DFT results

Calculations on an As dangling bond (backed by one Al, one Ga and one In) with added O near the interface of Al2O3 on As-terminated In0.5Ga0.5As(001) (0.8 Å into the In0.5Ga0.5As from interface 2, the lower As-terminated (001) face of In0.5Ga0.5As against Al2O3) with HSE06 hybrid DFT (remark: one site in one model; a lower structure may be missing; the passivant also bonds to other atoms; this method missed its lab check) yield a thermodynamic charge transition level ε(+1/-1) referenced to the In$_{0.5}$Ga$_{0.5}$As valence band maximum of 0.42 eV.
Calculations on a near-interface V_As in a pseudomorphic In$_{0.5}$Ga$_{0.5}$As/InP(001) heterostructure (at a depth of 3.7 Å in the In$_{0.5}$Ga$_{0.5}$As from interface 1, with 2 Ga + 2 In as nearest neighbors) with HSE06 hybrid DFT (remark: one site in one model; one charge is only metastable; this method missed its lab check) yield a thermodynamic charge transition level ε(+3/+1) referenced to the In$_{0.5}$Ga$_{0.5}$As valence band maximum of -0.24 eV, a CTL (+3/+1) depth below the In$_{0.5}$Ga$_{0.5}$As CBM of 0.76 eV, a thermodynamic charge transition level ε(+3/+1) referenced to the InP valence band maximum of 0.22 eV, a CTL (+3/+1) depth below the InP CBM of 1.10 eV, a thermodynamic charge transition level ε(+2/+1) referenced to the In$_{0.5}$Ga$_{0.5}$As valence band maximum of -0.54 eV and a CTL (+2/+1) depth below the In$_{0.5}$Ga$_{0.5}$As CBM of 1.05 eV.